Calculated properties

When Sr2CaMgO4 [Cmmm] is calculated with RPA@r2SCAN (remark: doubtful: the cell and its end members may not have kept one structure), the alloy formation enthalpy from the Cmmm parent compounds Ca3MgO4 and Sr3MgO4 is 60.29 meV/atom.